DFT results

Hf3Zr3C2N4 (space group P3m1), Ge substituting for C (next to 6 Zr), 1 in 6
functional: rMS-RPBEl
remark: doubtful: it includes the strain energy of another functional's geometry
substitution energy: 3.58 eV